Formula	Space group	Method	Remark	Ba2IrCuO6–Ba2IrCuS6 mixing energy (I4/m endmembers as reference) [meV per atom]
monoclinic Ba2IrCuS4O2	C2/m	DFT-PBEsol	doubtful: the cell and its end members may not have kept one structure	36.30